Li3GaN2 (lithium gallium nitride) [Ia-3], biaxially strained by -3% in the (110) plane, cell otherwise fixed
functional: r2SCAN+D3(BJ)
calculated energy band gap: 3.13 eV
experimental value: unstrained Li3GaN2 (Li3AlN2 type, Ia-3): optical gap 4.15 eV (298 K, optical absorbance and photoacoustic)

cadmium tin oxide Cd4SnO5 [I4]
functional: M11
calculated energy band gap: 6.80 eV

Au2Co2O6Te [C2/m]
functional: MS2
magnetic moment per atom: 0.55 μB per atom

TaNbInC [P-3m1]
functional: r2SCAN
DOS near E_F (about ±0.2 eV): 0.409 states/eV per atom
shear modulus (VRH average): 106.4 GPa
Young's modulus (Voigt–Reuss–Hill average): 265.7 GPa
elastic modulus C11: 309.2 GPa
elastic modulus C12: 82.55 GPa
elastic modulus C13: 126.3 GPa